First-principles data

H-precovered 4H-SiC(0001) surface with bilayer steps, bare only where the reaction needs open sites, reaction C2H2(g) → C2H2* (addition to dangling bonds; one C atom bonds to the bare site) at a bare C atom at a step's edge, a neighbouring C bears H, 2.62 nm² cell by rev-vdW-DF2//r2SCAN+rVV10 (remark: r2SCAN+rVV10 missed its lab check on barriers) -> E_a (relative to the adsorbed state) 0.27 eV, transition-state energy relative to the separated reactants 0.07 eV, reverse reaction barrier 0.94 eV, overall kinetic barrier (largest cumulative energy climb between any state and a later one) 0.27 eV